DFT results

## CdTe, +2.25% biaxial strain parallel to (111), zero out-of-plane strain
DFT-PBEsol results
strain energy: 9.350 meV atom⁻¹
half-trace of the in-plane stress tensor (compression negative): 1.992 GPa

## C (Fd3̄m), -0.8% isotropic strain within the (001) plane
LCBOP (force field) results
strain energy: 2.663 meV atom⁻¹
half-trace of the in-plane stress tensor (compression negative): -9.492 GPa

## Al, +0.75% isotropic strain within the (001) plane
EAM (force field) results
strain energy: 0.632 meV atom⁻¹
half-trace of the in-plane stress tensor (compression negative): 0.811 GPa

## L10 AuCu (P4/mmm), +1.5% biaxial strain in the (001) plane
PBEsol+D3(BJ) results
remark: doubtful
strain energy: 2.255 meV atom⁻¹

## delafossite CuGaO2 (R-3m), +3.6% uniaxial strain along [0001], other dimensions held
DFT-PBEsol results
strain energy: 19.90 meV atom⁻¹
axial stress under uniaxial loading (tensile positive): 15.94 GPa

## RuO₂ (P4₂/mnm), uniaxial strain ∥ [001]: +1%, transverse dimensions constant
GFN1-xTB (tight binding) results
strain energy: 1.019 meV atom⁻¹
axial stress under uniaxial loading (tensile positive): 3.193 GPa

## NaN₃ (R3̄m), -0.8% isotropic strain within the (0001) plane
DFT-r2SCAN results
strain energy: 0.524 meV atom⁻¹
half-trace of the in-plane stress tensor (compression negative): -0.381 GPa

## zinc-blende ZnS, -2% isotropic strain within the (001) plane
Stillinger-Weber (force field) results
strain energy: 5.161 meV atom⁻¹
half-trace of the in-plane stress tensor (compression negative): -2.321 GPa

## AlGa₂N₃ (I4̄m2), +1% isotropic strain within the (001) plane
PET-MAD-S 1.6 (machine-learned potential) results
strain energy: 1.869 meV atom⁻¹
half-trace of the in-plane stress tensor (compression negative): 2.678 GPa

## half-Heusler ZnLiP, uniaxial strain ∥ [111]: -2.25%, transverse dimensions constant
PET-OMAD-S (machine-learned potential) results
strain energy: 3.768 meV atom⁻¹
axial stress under uniaxial loading (tensile positive): -3.594 GPa

## InBPSb (R3m), -1.5% isotropic strain within the (0001) plane
PET-OMat-S (machine-learned potential) results
strain energy: 4.671 meV atom⁻¹
half-trace of the in-plane stress tensor (compression negative): -2.309 GPa

## O3-RhNaO₂, +3% isotropic strain within the (112̄0) plane
DFT-PBE results
strain energy: 13.73 meV atom⁻¹
half-trace of the in-plane stress tensor (compression negative): 6.209 GPa

## beta-SrCN₂, -1.6% isotropic strain within the (0001) plane
PET-OMAD-S (machine-learned potential) results
strain energy: 2.433 meV atom⁻¹
half-trace of the in-plane stress tensor (compression negative): -1.481 GPa

## CuAu-ordered GaAlAs2 (P-4m2), -0.8% uniaxial strain along [001]
CHGNet 0.3.0 (machine-learned potential) results
strain energy: 0.120 meV atom⁻¹
axial stress under uniaxial loading (tensile positive): -0.158 GPa

## InP, +2% biaxial strain parallel to (110), zero out-of-plane strain
MACE-MPA-0 (machine-learned potential) results
strain energy: 10.25 meV atom⁻¹
half-trace of the in-plane stress tensor (compression negative): 2.945 GPa

## ordered In₀.₅Al₀.₅P (P4̄m2), uniaxial strain ∥ [110]: +1.6%, transverse dimensions constant
DFT-PBEsol results
strain energy: 2.004 meV atom⁻¹
axial stress under uniaxial loading (tensile positive): 1.764 GPa

## hexagonal close-packed Ag, +1% biaxial strain parallel to (0001), zero out-of-plane strain
GFN1-xTB (tight binding) results
strain energy: 2.711 meV atom⁻¹
half-trace of the in-plane stress tensor (compression negative): 2.230 GPa

## Cd₂CaP₂ (P3̄m1), +1.2% isotropic strain within the (0001) plane
DFT-PBEsol results
strain energy: 2.505 meV atom⁻¹
half-trace of the in-plane stress tensor (compression negative): 1.689 GPa

## NaInO2 (R-3m), -0.5% uniaxial strain along [0001]
DFT (LDA) results
strain energy: 0.130 meV atom⁻¹
axial stress under uniaxial loading (tensile positive): -0.699 GPa

## CaC2-type BaO₂, +2.4% isotropic strain within the (001) plane
SevenNet-0 (machine-learned potential) results
strain energy: 8.964 meV atom⁻¹
half-trace of the in-plane stress tensor (compression negative): 3.220 GPa

## Ca3BN3 (P4/mmm), -2.4% biaxial strain in the (001) plane
SevenNet-l3i5 (machine-learned potential) results
strain energy: 8.229 meV atom⁻¹
half-trace of the in-plane stress tensor (compression negative): -3.819 GPa

## rock-salt MgS (Fm-3m), +1% uniaxial strain along [001]
revPBE+D3(BJ) results
strain energy: 0.801 meV atom⁻¹
axial stress under uniaxial loading (tensile positive): 1.596 GPa

## 2H-SiC (P6₃mc), +0.5% isotropic strain within the (101̄0) plane
Tersoff (force field) results
strain energy: 0.898 meV atom⁻¹
half-trace of the in-plane stress tensor (compression negative): 2.829 GPa

## Zn₂MgO₃ (I4/mmm), uniaxial strain ∥ [001]: -2.25%, transverse dimensions constant
PET-OMat-S (machine-learned potential) results
strain energy: 4.000 meV atom⁻¹
axial stress under uniaxial loading (tensile positive): -5.943 GPa

## ordered Sn₀.₅Ge₀.₂₅Si₀.₂₅ (P4̄m2), +2.4% isotropic strain within the (001) plane
DFT-r2SCAN results
strain energy: 9.311 meV atom⁻¹
half-trace of the in-plane stress tensor (compression negative): 2.203 GPa

## rutile-type ZnF₂, +1% isotropic strain within the (001) plane
DFT-PBEsol results
strain energy: 0.630 meV atom⁻¹
half-trace of the in-plane stress tensor (compression negative): 1.308 GPa

## GaP, +1.6% biaxial strain parallel to (001), zero out-of-plane strain
GFN1-xTB (tight binding) results
strain energy: 5.372 meV atom⁻¹
half-trace of the in-plane stress tensor (compression negative): 2.301 GPa

## antifluorite Li₂Se (Fm3̄m), uniaxial strain ∥ [111]: +2%, transverse dimensions constant
PET-MAD-S 1.6 (machine-learned potential) results
strain energy: 1.643 meV atom⁻¹
axial stress under uniaxial loading (tensile positive): 1.402 GPa

## rock-salt PbSe (Fm3̄m), uniaxial [001] strain of +2.4%
DFT-PBEsol results
strain energy: 6.192 meV atom⁻¹
axial stress under uniaxial loading (tensile positive): 2.801 GPa

## Li2CaGeO4 (I-42m), +4.5% biaxial strain in the (001) plane, other dimensions held
DFT-r2SCAN results
strain energy: 29.07 meV atom⁻¹
half-trace of the in-plane stress tensor (compression negative): 9.527 GPa

## TiSiC2 (R3m), +0.75% biaxial strain in the (0001) plane
DFT-PBE results
strain energy: 1.549 meV atom⁻¹
half-trace of the in-plane stress tensor (compression negative): 2.840 GPa

## bcc V, -0.75% isotropic strain within the (110) plane
MEAM (force field) results
strain energy: 1.023 meV atom⁻¹
half-trace of the in-plane stress tensor (compression negative): -1.577 GPa